Calculated properties

HfTi2Al2N2 (No. 164); r²SCAN; compression modulus 159 GPa
ordered Sc0.2Al0.8N (No. 160); r²SCAN; compression modulus 195 GPa
CuSn2As3 (No. 36); r²SCAN+rVV10; compression modulus 63 GPa
NbPo2 (No. 12); r²SCAN+rVV10; compression modulus 40 GPa
RbHf7Nb2N10 (No. 187); r²SCAN; compression modulus 228 GPa
Ba25PbF54 (No. 44); r²SCAN; compression modulus 56 GPa
Cu2BeGeS4 (I-42m); r²SCAN+rVV10; compression modulus 92 GPa
Fe3O2(BO3) ludwigite (No. 55); r²SCAN+U; compression modulus 173 GPa